First-principles data

PBEsol predicts that cubic BaZrO3 in Pm-3m (at 8 GPa, started as P4mm) has an enthalpy difference with respect to the Pm3̄m structure of 0.00 meV/atom.
TPSS predicts that hexagonal Al1 C1 Hf1 Ta1 in P6₃mc has a density of states within about 0.4 eV of the Fermi energy of 0.296 states/eV per atom.
PBE gives trigonal Al3 In5 N8 in P3m1 (biaxial ε∥ = +0.8%, (0001) plane) a cell length a of 3.422 Å, a lattice constant c of 22.20 Å, a calculated density of 5.658 g/cc, a nearest-neighbor distance averaged over all atoms of 2.022 Å, a minimum distance from N to its nearest neighbors of 1.881 Å and a maximum first-shell bond length around nitrogen of 2.207 Å.
MACE-MPA-0 (machine-learned potential) predicts that tetragonal Ba2 Nb1 O6 Sn1 in P4/mmm has an elastic tensor component C44 of 65.00 GPa, a ν_VRH of 0.095, a longitudinal wave velocity of the polycrystalline aggregate of 4.882 km s⁻¹, a vt (polycrystal) of 3.265 km s⁻¹ and an elastic Debye temperature θD of 431.9 K.
PBEsol predicts that tetragonal Ge2 La1 Ni2 in I4/mmm ([001] axis strained by +1%, remaining dimensions unchanged) has a density of states within about 0.2 eV of the Fermi energy of 0.807 states/eV per atom, an elastic strain energy of 0.920 meV/atom and a uniaxial stress σ (positive in tension) of 1.532 GPa.
MACE-MPA-0+D3(BJ) (machine-learned potential) gives cubic Fe1 Sb1 Ta1 in F4̄3m (fixed VFeSb cell) a lowest ω_opt(Γ) (< 0 if imaginary) of 187.5 cm⁻¹.
rVV10 gives cubic Fe1 Ga4 in Im3̄m (remark: doubtful) a theoretical band-gap energy of 0.00 eV.
PBEsol predicts that α-MoB₂ has a calculated density of 7.534 g/cc, a nearest-neighbor distance averaged over all atoms of 1.961 Å, a cell length a of 3.022 Å, a lattice constant c of 3.276 Å and an average nearest-neighbor distance at the 12-coordinate Mo site of 2.393 Å. Experiment gives it a density of 7.8 g/cm³ (hexagonal) and a = 3.039, c = 3.055 Å (C32 (AlB2 type)).
SevenNet-l3i5 (machine-learned potential) gives GdFeO3-type SrRuO₃ (-3% uniaxial deformation along [001]) an elastic strain energy of 4.569 meV/atom and a uniaxial stress σ (positive in tension) of -3.762 GPa.
PW91 predicts that orthorhombic Co1 Ni3 Pd1 Pt3 in Pmm2 has a density of states within about 0.2 eV of the Fermi energy of 1.373 states/eV per atom, a spin polarisation near the Fermi level of -59.34 % and a largest on-site spin moment of 1.987 μ_B.
LDA gives monoclinic As1 Ga3 P2 in Cc (biaxial ε∥ = -3%, (001) plane) (remark: doubtful) an average electron effective mass of 0.23 m_e.
PBEsol predicts that ZnMnO2 in P4mm has a density of states within about 0.2 eV of the Fermi energy of 0.243 states/eV per atom, a mean carrier speed at the Fermi energy of 4.875 10⁵ m/s, a spin polarisation near the Fermi level of 18.91 % and a largest on-site spin moment of 3.441 μ_B.